Calculated properties

PBEsol gives Li2MgCoN2 in R3m, no. 160 (remark: not the ground state) a Debye temperature derived from elastic moduli of 725.6 K.
mBJ predicts that Ba2InGaO5 in Cm, no. 8 (+1% biaxial strain in the (001) plane) has a mh* (harmonic average over directions) of 4.308 m_0.